Calculated properties

- Si substituting for Ti at the asymmetric 82° grain boundary (-1 3 -2)/(-1 0 1) in C54 TiSi2, lowest arrangement found, 2.48 antisite atoms per nm², with a the shortest axis and c the longest: DFT-PBEsol (remark: not checked against measurements) mean E_seg per antisite atom (vs. substitutional site in bulk TiSi2, negative = bound) -1.86 eV